Simulation summary

* Zn2SeTe in P3m1, neutral Te vacancy (site 2 of 2), 32-atom cell: HSE06 calculated maximum gap around the Fermi energy 1.646 eV, calculated gap between the highest occupied and lowest unoccupied levels 1.646 eV; vs measured: undoped ZnSe0.5Te0.5 (alloy, F-43m): band gap = 2.3 eV
* GeSiN2O in Cm, neutral Si-on-Ge antisite, 30-atom cell: PBE0@PBE calculated maximum gap around the Fermi energy 5.866 eV, calculated gap between the highest occupied and lowest unoccupied levels 5.866 eV
* perovskite KTO, As incorporated on the O sublattice (As_O), 1 in 24: PBE0 (remark: doubtful) calculated maximum gap around the Fermi energy 1.017 eV; vs measured: undoped KTaO3 (perovskite, Pm-3m): band gap = 3.5 eV
* LaCu₂InO₄ in C2/m, #12, N incorporated on the O sublattice (N_O) (2-fold site), under +2% of biaxial strain in the (001) plane (on the ordered crystal's own axes), 25% N: SCAN calculated maximum gap around the Fermi energy 0.563 eV, calculated gap between the highest occupied and lowest unoccupied levels 0.449 eV
* W2S3Se in P3m1, neutral Se vacancy, 24-atom cell: PBE+D3(BJ) calculated maximum gap around the Fermi energy 0.452 eV, calculated gap between the highest occupied and lowest unoccupied levels 0.452 eV
* nitratine (NaNO3) in R-3c, F substituting for O, 8.33% F: HSE06@PBE calculated maximum gap around the Fermi energy 2.790 eV, calculated gap between the highest occupied and lowest unoccupied levels 2.790 eV, total spin moment ms of the cell 1 μ_B, maximum local spin moment 0.189 μ_B
* HfZrS₄ in P3̄m1, #164, As incorporated on the S sublattice (As_S) (next to 3 Zr), 1 in 16: B3LYP (remark: doubtful: a missing or small moment may come from starting with too little spin, or none) calculated maximum gap around the Fermi energy 0.804 eV, calculated gap between the highest occupied and lowest unoccupied levels 0.000 eV, total spin moment ms of the cell 0.000 μ_B, maximum local spin moment 0.000 μ_B
* AgAlAs₂P₂ in C2, #5, Si incorporated on the As sublattice (Si_As), 1 in 8: PBE+D3 calculated maximum gap around the Fermi energy 0.862 eV, calculated gap between the highest occupied and lowest unoccupied levels 0.000 eV
* Cs4LiFeBr8 in P4/mmm, neutral Cs vacancy, 28-atom cell: PBE0 (remark: doubtful: the result may have an error that comes from the set-up or the analysis) calculated maximum gap around the Fermi energy 1.133 eV
* SiO₂ (silica) in Pna2₁, #33: r2SCAN calculated maximum gap around the Fermi energy 6.311 eV, calculated gap between the highest occupied and lowest unoccupied levels 6.311 eV; vs measured: SiO2 (phase not stated): band gap = 9.0 eV (300 K)
* YGaO₃ in R32, #155: HSE06 calculated maximum gap around the Fermi energy 4.956 eV, calculated gap between the highest occupied and lowest unoccupied levels 4.956 eV
* GeSiO₄ in C222₁, #20, neutral O vacancy (V_O) (site 2 of 2), 24-atom cell: HSE06@PBE calculated maximum gap around the Fermi energy 6.198 eV, calculated gap between the highest occupied and lowest unoccupied levels 6.198 eV
* Si₂GeN₄ in P2₁/m, #11, S incorporated on the N sublattice (S_N) (site 4 of 4), 1 in 16: PBE+D3(BJ) calculated maximum gap around the Fermi energy 1.568 eV, calculated gap between the highest occupied and lowest unoccupied levels 0.079 eV
* w-boron nitride, neutral O in an interstitial position (Oᵢ), 36-atom cell: HSE06 calculated maximum gap around the Fermi energy 5.593 eV, calculated gap between the highest occupied and lowest unoccupied levels 5.593 eV; vs measured: undoped BN (hexagonal, P63/mmc): band gap = 5.97 eV (bulk)
* BiSbSeTe₂, neutral Se vacancy (V_Se) (next to 1 Bi and 2 Sb) in a sheet, 20-atom cell: HSE06@PBE calculated maximum gap around the Fermi energy 0.793 eV, calculated gap between the highest occupied and lowest unoccupied levels 0.428 eV
* MgZnF₄ in Cmmm, #65, neutral H in an interstitial position (Hᵢ), under -2% of biaxial strain in the (001) plane ({001} on the underlying tetragonal axes), 24-atom cell: HSE06@PBE (remark: doubtful) calculated maximum gap around the Fermi energy 3.275 eV